Compound & Case & Theory & Remark & per-cell infrared absorption intensity for light polarized normal to the surface [km/mol] \\
\hline
a-SiO₂ with 4.1 surface OH sites per nm² & band of the C-H stretch of CH2 bonded to C and N (the higher in wavenumber of 2 such; one mode per cell) at the reacting site after the step O-H* + Hf(NEtMe)4 → O-Hf(NEtMe)3* + HNEtMe, cell covering 1.5 square nanometres & rev-vdW-DF2 & not checked against measurements; one small patch, and a learned potential made the glass; the product may have lower forms & 6.6 \\